compound & case & method & remark & ΔE, separated reactants → separated products [eV] \\
\hline
amorphous HfO2 with 6.7 OH per nm² & reaction O-H* + HfCl4 → O-HfCl3* + HCl at a full inhibitor layer of 1,2-ethanedithiol (bound by ethanedithiol + OH* → C2H5S2* + H2O; 3.3 per nm²), less one molecule per cell,, 1.19 nm² cell & optB88-vdW//r²SCAN+rVV10 & not checked against measurements; one patch of a glass that a learned potential made & -0.65 \\